Computed values

compound, space group, system, functional, remark, result
α-Al2O3, R-3c, "Ge on Al's site next to a vacancy of O, net spin 0 μB at charge +1 and 1 μB at charge 0", r²SCAN, such energies were too low in their lab check, "vertical emission energy for radiative electron capture at charge state +1 0.94 eV; vertical excitation energy from the defect level to the CBM, initial charge state 0 3.56 eV; photon energy of vertical emission on hole capture at charge 0, if radiative 3.59 eV; vertical photoionization energy for hole emission from charge state +1 6.21 eV"
α-quartz O₂Si, -, "Zr-on-Si substitution complexed with an O-site vacancy, net magnetization 0 μB (q = +2), 1 μB (q = +1), metastable geometry for q = +2", DD-r²SCAN, one charge is never the lowest (negative U); such values missed their lab check, "vertical emission energy for radiative electron capture at charge state +2 4.27 eV; vertical excitation energy from the defect level to the CBM, initial charge state +1 9.68 eV; photon energy of vertical emission on hole capture at charge +1, if radiative 0.90 eV; vertical photoionization energy for hole emission from charge state +2 6.31 eV"
baddeleyite-type HfO₂, -, "C-on-O substitution complexed with a La-on-Hf substitution, 3-fold Hf-coordinated O site, mean distance 2.08 Å, total magnetic moment 1 μB for q = +2 and 2 μB for q = +1, metastable configuration for q = +2", r²SCAN, it has rearranged away from the named sites; one charge is never the lowest (negative U); the host also self-traps holes; such energies were too low in their lab check, "photon energy of vertical emission on hole capture at charge +1, if radiative 0.36 eV; vertical photoionization energy for hole emission from charge state +2 3.00 eV"